formula	system	method	length of the new C-N bond in the product [Å]
bare TiN(100) surface	reaction Mo(cht)(CO)3 → MoC10H8O3* (in which its C bonds to the surface's N; Mo(cht)(CO)3 = tricarbonyl(cycloheptatriene)molybdenum), 1.16 nm² periodic slab model	r2SCAN+rVV10	1.40